Task: estimate the TASK on r²SCAN geometries result for heavily selenium-doped GaAlAs2 (P-4m2) with 6.25% arsenic-site substitution (1.4×10²¹ cm⁻³) (ordered alloy, periodic array of neutral dopants, at the undoped r2SCAN lattice, no spin-orbit coupling) (remark: not checked against measurements).
Answer: electron–dopant scattering potential (rms matrix element × cell volume) for states 1.11 Å⁻¹ apart and 0.00 eV from the band edge 40 eV Å³

Q: What does r²SCAN give for F-43m GaSb containing 5.5×10²⁰ cm⁻³ of Tl_Ga defects (3.12% of Ga sites) (periodic array of neutral dopants, at the undoped r2SCAN+rVV10 lattice, no spin-orbit coupling) (remark: not checked against measurements)?
A: The electron–dopant scattering potential (rms matrix element × cell volume) for states 0.89 Å⁻¹ apart and 0.14 eV from the band edge is 21 eV Å³.

Q: What does r²SCAN give for MgZnO2, Pmc2₁ phase, with 3.12% of O replaced by Cl (1.3 × 10^21 cm^-3) (ordered alloy, periodic array of neutral dopants, site beside 2 Mg and 2 Zn, at the undoped r2SCAN lattice, site symmetry m, no spin-orbit coupling) (remark: not checked against measurements; another form is close in energy, and other methods may prefer it)?
A: The electron–dopant scattering potential (rms matrix element × cell volume) for states 0.74 Å⁻¹ apart and 1.26 eV from the band edge is 17 eV Å³.

Task: estimate the TASK on r²SCAN geometries result for β-Ga2O3 (C2/m) with Lu on 4.17% of the Ga sites (1.6×10²¹ cm⁻³) (periodic array of neutral dopants, site beside 6 O, at the undoped r2SCAN lattice, site symmetry m, no spin-orbit coupling) (remark: not checked against measurements).
Answer: electron–dopant scattering potential (rms matrix element × cell volume) for states 0.67 Å⁻¹ apart and 1.21 eV from the band edge 46 eV Å³

Q: What does LAK on r²SCAN geometries give for P42/mnm SnO2 containing 5.7×10²⁰ P atoms/cm³ in place of 2.08% of the Sn atoms (periodic array of neutral dopants, at the undoped r2SCAN lattice, no spin-orbit coupling) (remark: not checked against measurements)?
A: The electron–dopant scattering potential (rms matrix element × cell volume) for states 0.57 Å⁻¹ apart and 1.07 eV from the band edge is 48 eV Å³.

Task: estimate the r²SCAN result for heavily Ti-doped ZnO (P6₃mc) at a doping level of 5.9×10²⁰ cm⁻³ (1.39% of Zn replaced) (periodic array of neutral dopants, at the undoped r2SCAN lattice, no spin-orbit coupling) (remark: not checked against measurements).
Answer: electron–dopant scattering potential (rms matrix element × cell volume) for states 0.40 Å⁻¹ apart and 0.54 eV from the band edge 45 eV Å³

Task: estimate the HSE06 on r²SCAN geometries result for heavily thallium-doped GaAs (F-43m, 1.4×10²¹ dopant atoms/cm³ on 6.25% of the gallium sites) (periodic array of neutral dopants, at the undoped r2SCAN lattice, no spin-orbit coupling) (remark: not checked against measurements).
Answer: electron–dopant scattering potential (rms matrix element × cell volume) for states 1.11 Å⁻¹ apart and 0.41 eV from the band edge 23 eV Å³

Q: What does r²SCAN give for heavily bromine-doped ZnSe (F-43m, 1.4×10²¹ dopant atoms/cm³ on 6.25% of the selenium sites) (periodic array of neutral dopants, at the undoped r2SCAN lattice, no spin-orbit coupling) (remark: not checked against measurements)?
A: The electron–dopant scattering potential (rms matrix element × cell volume) for states 1.11 Å⁻¹ apart and 1.25 eV from the band edge is 24 eV Å³.